Calculated properties

formula & symmetry & system & functional & remark & E_surf [J m-2] & lab value \\
\hline
HfTa₂C₃(101̄0) & P3̄m1 & film thickness 11.1 Å & GGA-PBE & - & 3.65 & - \\
ZrS2 & P21/c & (001) surface, 15.6 Å film & r²SCAN & doubtful: it includes the strain energy of another functional's geometry & 0.94 & - \\
FeCoNiAl(110) & P4mm & film thickness 8.1 Å & EAM (force field) & - & 1.59 & - \\
FeNiCu(112̄0) & P3m1 & film thickness 6.2 Å & SevenNet-l3i5 (machine-learned potential) & - & 1.62 & - \\
L10 CoNi & P4/mmm & (110) surface, 10.3 Å film & GGA-PBEsol & - & 2.79 & - \\
ZrO₂(100) & Pca2₁ & film thickness 5.3 Å & GGA-PBEsol & doubtful: the cells may differ in a second way, such as a distortion that only some of them made, so their differences needn't come from the stated change & 1.28 & ZrO2 (phase not stated): mean surface energy 0.6 J/m² \\
6H-ZnS(101̄0) & - & film thickness 7.8 Å & CHGNet 0.3.0 (machine-learned potential) & - & 0.64 & - \\
zinc-blende FeN & F-43m & (110) surface, 4.4 Å film & r²SCAN & doubtful & 1.88 & - \\